Zr3Se5S, two-dimensional structure, with the lattice vectors of Sn3Se5S by DFT-PBE -> ionization energy 5.85 eV